DFT results

* otherwise uncovered (110) surface of GaAs, reaction AsH3(g) + CH3* → AsH2* + CH4(g) (exchange with a surface group; the molecule's H atom bonds to the surface group's C atom, and the rest of the molecule stays on the surface) at a surface Ga atom, neighbouring As capped by H, 1.35 nm² simulation cell: r2SCAN+rVV10 QTAIM (Bader) charge of the reacting Ga atom at the transition state 0.89 e, QTAIM (Bader) charge of the reacting C atom at the transition state -0.42 e, QTAIM (Bader) charge of the reacting As atom at the transition state 0.35 e, QTAIM (Bader) charge of the reacting H atom at the transition state 0.13 e
* In-Ga-O in the amorphous phase (In:Ga at. ratio 2:1), O atom (bonded to 2 In and 1 Ga at 1.86 to 2.10 Å), undefected host, quenched structure no. 1: HSE06 on r2SCAN geometries (remark: such values missed their lab check; a learned potential made the glass) ¹⁷O quadrupolar coupling constant C_Q 5.76 MHz
* dissociative electron capture by gaseous YFCl$_2$ to give YCl$_2$ + F⁻: ωB97M-V//ωB97X-D3(BJ) (remark: not checked against measurements) thermochemical threshold E$_{th}$(0 K) 3.50 eV
* a-Al$_2$O$_3$ (7.2 OH/nm²), reaction butanal → C4H7O* + H* (as an enolate), slab cell with a surface area of 1.11 nm²: r2SCAN+rVV10 (remark: this method missed its lab check on barriers; one patch of a glass that a learned potential made; the slab has a lower form) transition-state energy referenced to the reactants at infinite separation -0.22 eV